DFT results

At the r²SCAN level, an O atom (bonded to 3 In and 1 Zn; 3.72 Å from the defect) at an O vacancy (charge +2; the missing O was bonded to 1 In, 1 Ga and 2 Zn; nearest metals Zn at 1.9 Å, Zn at 2.2 Å, Ga at 2.4 Å, In at 2.6 Å and Zn at 3.1 Å) in amorphous In-Ga-Zn oxide (In:Ga:Zn = 5:1:6) (remark: not checked against measurements; a learned potential made the glass; without the cell's charged background, about 0.2 eV higher per unit of positive charge; with the core hole its sign may differ) shows an O 1s BE shift (initial state only) vs. mean O BE of the defect-free film of -0.08 eV and an O 1s binding energy shift in the initial-state approximation, relative to the same atom without the defect of 0.07 eV.
According to r²SCAN, an O atom (bonded to 2 Ga and 1 Zn; 3.98 Å from the defect) at an O vacancy (charge +2; the missing O was bonded to 1 Ga and 3 Zn; nearest metals Ga at 2.1 Å, Zn at 2.2 Å, Zn at 2.3 Å, Zn at 2.4 Å and Zn at 3.7 Å) in a-Ga-Zn-O (cation ratio Ga:Zn = 1:1) (remark: not checked against measurements; a learned potential made the glass; without the cell's charged background, about 0.2 eV higher per unit of positive charge; with the core hole its sign may differ) has an O 1s BE shift (initial state only) vs. mean O BE of the defect-free film of -0.43 eV and an O 1s binding energy shift in the initial-state approximation, relative to the same atom without the defect of 0.09 eV.
At the r²SCAN level, an O atom (bonded to 4 In; 2.85 Å from the defect) at interstitial H (charge +1; as a hydroxyl; nearest metals In at 2.6 Å, In at 2.6 Å, In at 2.6 Å, In at 2.8 Å and Zn at 2.8 Å) in amorphous In-Zn oxide (In:Zn = 5:1) (remark: not checked against measurements; a learned potential made the glass; includes a lasting rearrangement of the glass; without the cell's charged background, about 0.2 eV higher per unit of positive charge; with the core hole its sign may differ) shows an O 1s BE shift (initial state only) vs. mean O BE of the defect-free film of 0.09 eV and an O 1s binding energy shift in the initial-state approximation, relative to the same atom without the defect of -0.21 eV.
At the r²SCAN level, an O atom (bonded to 3 In and 1 Zn; 3.55 Å from the defect) at interstitial H (charge +1; as a hydroxyl; nearest metals Zn at 2.3 Å, In at 2.7 Å, Zn at 2.8 Å, In at 2.9 Å and Zn at 3.0 Å) in a-In-Zn-O (cation ratio In:Zn = 1:2) (remark: not checked against measurements; a learned potential made the glass; includes a lasting rearrangement of the glass; without the cell's charged background, about 0.2 eV higher per unit of positive charge; with the core hole its sign may differ) shows an O 1s BE shift (initial state only) vs. mean O BE of the defect-free film of 0.09 eV and an O 1s binding energy shift in the initial-state approximation, relative to the same atom without the defect of 0.04 eV.
At the r²SCAN level, an O atom (bonded to 3 Ga; 3.76 Å from the defect) at interstitial H (charge +1; as a hydroxyl; nearest metals Ga at 2.5 Å, Zn at 2.6 Å, Zn at 2.7 Å, Ga at 2.8 Å and Zn at 3.0 Å) in a-Ga-Zn-O (cation ratio Ga:Zn = 1:2) (remark: not checked against measurements; a learned potential made the glass; includes a lasting rearrangement of the glass; without the cell's charged background, about 0.2 eV higher per unit of positive charge; with the core hole its sign may differ) shows an O 1s BE shift (initial state only) vs. mean O BE of the defect-free film of 0.10 eV and an O 1s binding energy shift in the initial-state approximation, relative to the same atom without the defect of -0.07 eV.
According to r²SCAN, an O atom (bonded to 3 Ga; 3.43 Å from the defect) at an O vacancy holding one H (charge +1; as H on metal; the missing O was bonded to 3 Ga; nearest metals Ga at 1.6 Å, Ga at 2.8 Å, Ga at 2.9 Å, In at 3.1 Å and Ga at 3.5 Å) in amorphous In-Ga oxide (In:Ga = 1:2) (remark: not checked against measurements; a learned potential made the glass; without the cell's charged background, about 0.2 eV higher per unit of positive charge; with the core hole its sign may differ) has an O 1s BE shift (initial state only) vs. mean O BE of the defect-free film of 0.67 eV and an O 1s binding energy shift in the initial-state approximation, relative to the same atom without the defect of 0.28 eV.
According to r²SCAN, interstitial H (charge +1) in amorphous InGaZnO4 of low density (5.53 g/cm³) (remark: not checked against measurements; a learned potential made the glass; without the cell's charged background, about 0.2 eV higher per unit of positive charge; with the core hole its sign may differ; some sites aren't minima in HSE06; some sites include a lasting rearrangement of the glass) has a ΔBE(O 1s) (initial state, with defect minus without for the same atoms, mean over non-OH O at r ≤ 4 Å from the defect, 37-site average) of 0.10 eV, an initial-state O 1s core-level shift (CLS) in binding energy, averaged over non-OH O within a 4 Å radius of the defect versus the same atoms in the pristine host, lowest among 37 defect sites of -0.15 eV and an initial-state O 1s core-electron binding energy shift (ΔCEBE) from the same atoms in the defect-free host, averaged over non-hydroxyl O within 4 Å of the defect, maximum of 37 sites sampled of 0.35 eV.
At the r²SCAN level, an O atom (bonded to 1 In, 1 Ga and 1 Zn; 3.32 Å from the defect) at an O vacancy (charge 0; the missing O was bonded to 1 In and 2 Zn; nearest metals Zn at 1.7 Å, Zn at 1.8 Å, In at 1.8 Å, In at 3.2 Å and Ga at 3.5 Å) in In-Ga-Zn oxide (amorphous, 3:1:2 metal atomic ratio) (remark: not checked against measurements; a learned potential made the glass; with the core hole its sign may differ) shows an O 1s BE shift (initial state only) vs. mean O BE of the defect-free film of -0.07 eV and an O 1s binding energy shift in the initial-state approximation, relative to the same atom without the defect of -0.01 eV.
At the r²SCAN level, an O atom (bonded to 3 Ga; 3.15 Å from the defect) at an O vacancy with one H 2.1 Å away (charge -1; as H on metal; the missing O was bonded to 2 In and 1 Ga; the metals nearest to the vacant site are Ga at 1.6 Å, In at 2.0 Å, In at 2.2 Å, In at 3.7 Å and Ga at 3.7 Å) in a-In-Ga-O (cation ratio In:Ga = 1:1) (remark: not checked against measurements; a learned potential made the glass; it may ionize in a larger cell; metals trap two of the electrons, and in HSE06 such forms are almost never as stable as charge +1; without the cell's charged background, about 0.2 eV higher per unit of positive charge; with the core hole its sign may differ) shows an O 1s BE shift (initial state only) vs. mean O BE of the defect-free film of 0.92 eV and an O 1s binding energy shift in the initial-state approximation, relative to the same atom without the defect of 0.01 eV.
At the r²SCAN level, an O atom (bonded to 2 In and 2 Ga; 3.88 Å from the defect) at an O vacancy (charge 0; the missing O was bonded to 1 In and 2 Ga; nearest metals In at 1.8 Å, Ga at 1.8 Å, Ga at 2.7 Å, Ga at 3.0 Å and In at 3.6 Å) in amorphous In-Ga oxide (In:Ga = 2:1) (remark: not checked against measurements; a learned potential made the glass; the structure isn't a minimum in HSE06; it may ionize in a larger cell; with the core hole its sign may differ) shows an O 1s BE shift (initial state only) vs. mean O BE of the defect-free film of 0.18 eV and an O 1s binding energy shift in the initial-state approximation, relative to the same atom without the defect of -0.04 eV.
At the r²SCAN level, an O atom (bonded to 2 In and 2 Zn; 3.27 Å from the defect) (the lower in shift of 2 such) at an O vacancy with one H 4.2 Å away (charge +1; as H on metal; the missing O was bonded to 3 In and 1 Zn; the metals nearest to the vacant site are In at 2.0 Å, In at 2.3 Å, In at 2.5 Å, Zn at 2.6 Å and Zn at 2.6 Å) in a-In-Zn-O (cation ratio In:Zn = 1:1) (remark: not checked against measurements; a learned potential made the glass; without the cell's charged background, about 0.2 eV higher per unit of positive charge; with the core hole its sign may differ) shows an O 1s BE shift (initial state only) vs. mean O BE of the defect-free film of -0.14 eV and an O 1s binding energy shift in the initial-state approximation, relative to the same atom without the defect of -0.07 eV.
At the r²SCAN level, an O atom (bonded to 3 Ga; 2.65 Å from the defect) at an O vacancy (charge 0; the missing O was bonded to 3 Ga; nearest metals Ga at 1.4 Å, Ga at 1.7 Å, Ga at 2.1 Å, Ga at 3.1 Å and Ga at 3.6 Å) in amorphous In-Ga oxide (In:Ga = 1:5) (remark: not checked against measurements; a learned potential made the glass; with the core hole its sign may differ) shows an O 1s BE shift (initial state only) vs. mean O BE of the defect-free film of 0.08 eV and an O 1s binding energy shift in the initial-state approximation, relative to the same atom without the defect of 0.22 eV.